Computed values

## cubic In2O3 (space group Ia-3) in which Nb replaces 3.12% of the In atoms (9.5×10²⁰ cm⁻³), periodic array of neutral dopants, site beside 6 O, at the undoped r2SCAN lattice, site symmetry 2, no spin-orbit coupling
HSE06 on r2SCAN geometries results
remark: not checked against measurements; another form is close in energy, and other methods may prefer it; its carriers just fill a band of the ordered array, and might be free in a random alloy
scattering potential of the dopant for conduction electrons (product of cell volume and r.m.s. matrix element, wave vector change 0.62 Å⁻¹, 1.21 eV from the band edge): 40 eV Å³

## InAs:Ge (F-43m, [Ge] = 1.1×10²¹ cm⁻³, 6.25% of the In sublattice), periodic array of neutral dopants, at the undoped r2SCAN+rVV10 lattice, no spin-orbit coupling
TASK on r2SCAN geometries results
remark: not checked against measurements
scattering potential of the dopant for conduction electrons (product of cell volume and r.m.s. matrix element, wave vector change 1.03 Å⁻¹, 1.19 eV from the band edge): 140 eV Å³

## 3C polytype of SiC (F-43m) with tin substituting for 3.7% of the silicon at a dopant density of 1.8×10²¹ cm⁻³, periodic array of neutral dopants, at the undoped r2SCAN lattice, no spin-orbit coupling
LAK on r2SCAN geometries results
remark: not checked against measurements
scattering potential of the dopant for conduction electrons (product of cell volume and r.m.s. matrix element, wave vector change 0.96 Å⁻¹, 0.89 eV from the band edge): 6 eV Å³

## Sn-doped 3C-SiC (F-43m, 4.5×10²⁰ cm⁻³, 0.926% of C sites substituted), periodic array of neutral dopants, at the undoped r2SCAN lattice, no spin-orbit coupling
LAK on r2SCAN geometries results
remark: not checked against measurements
scattering potential of the dopant for conduction electrons (product of cell volume and r.m.s. matrix element, wave vector change 1.44 Å⁻¹, 0.00 eV from the band edge): 110 eV Å³

## C-doped Si3Ge (P-4m2, 2.08% of Si sites substituted, 7.5×10²⁰ cm⁻³), ordered alloy, periodic array of neutral dopants, site beside 4 Si, at the undoped r2SCAN lattice, site symmetry -42m, no spin-orbit coupling
LAK on r2SCAN geometries results
remark: not checked against measurements; another form is close in energy, and other methods may prefer it
scattering potential of the dopant for conduction electrons (product of cell volume and r.m.s. matrix element, wave vector change 0.57 Å⁻¹, 0.21 eV from the band edge): 49 eV Å³

## InGaZnO4 (R3m) with Si on 11.1% of the Zn sites (1.4×10²¹ cm⁻³), crystal with Ga and Zn in separate layers, periodic array of neutral dopants, at the undoped r2SCAN lattice, no spin-orbit coupling
LAK on r2SCAN geometries results
remark: not checked against measurements
scattering potential of the dopant for conduction electrons (product of cell volume and r.m.s. matrix element, wave vector change 0.73 Å⁻¹, 1.51 eV from the band edge): 13 eV Å³

## R3m InGaZnO4 with 11.1% of the Zn atoms replaced by Ti (1.4×10²¹ cm⁻³), crystal with Ga and Zn in separate layers, periodic array of neutral dopants, at the undoped r2SCAN lattice, no spin-orbit coupling
HSE06 on r2SCAN geometries results
remark: not checked against measurements
scattering potential of the dopant for conduction electrons (product of cell volume and r.m.s. matrix element, wave vector change 0.73 Å⁻¹, 1.51 eV from the band edge): 19 eV Å³

## 3C polytype of SiC (F-43m) with bismuth substituting for 3.12% of the carbon at a dopant density of 1.5×10²¹ cm⁻³, periodic array of neutral dopants, at the undoped r2SCAN lattice, no spin-orbit coupling
TASK on r2SCAN geometries results
remark: not checked against measurements
scattering potential of the dopant for conduction electrons (product of cell volume and r.m.s. matrix element, wave vector change 1.44 Å⁻¹, 0.00 eV from the band edge): 200 eV Å³